Formula; Space group; Case; Functional; Ionization potential [eV]
Lu2O2Se; P-3m1; (11-20) surface, 7.4 Å film; LDA; 4.73
Al4PAs3; P3m1; (11-20) surface, 7.9 Å film; r2SCAN; 5.87
alpha-gallium(II) bromide(001); Pnna, orthorhombic; slab thickness = 15.0 Å; WC; 6.46
Ca6S5(010); C2/m, monoclinic; slab thickness = 17.9 Å; HSE06; 3.15
Zr2S3Se; -; sheet; r2SCAN+D3(BJ)-ATM; 6.48
ThTlTe2Br; P21/m; (001) surface, 9.1 Å film; PBEsol; 5.85
Cd5HgTe6; C2; (100) surface, 13.8 Å film; PBEsol; 5.12
CoTeI; C2/m, monoclinic; two-dimensional structure, 1L nanosheet; TM; 4.98
Sr5SSe4; I4/mmm; (100) surface, 6.5 Å film; rMS-RPBEl; 3.56
Rb2PBr5(100); I4mm, tetragonal; slab thickness = 7.7 Å; WC; 5.76
Bi2InO4F; C2/m; (010) surface, 3.4 Å film; HSE06; 7.24
NaAg2Cl3(001); I4/mmm, tetragonal; slab thickness = 16.4 Å; HISS; 7.01
In2TiF6; C2/m; (010) surface, 7.5 Å film; HSE06; 6.70
Na3H2I(100); Immm, orthorhombic; slab thickness = 8.6 Å; HISS; 5.82
BaCuSF (barium copper sulfur fluoride); P4/nmm, tetragonal; (100) slab, slab thickness = 16.1 Å; r2SCAN+D4+SOC; 3.37
BeZnS2(010); Cm, monoclinic; slab thickness = 9.0 Å; r2SCAN; 6.52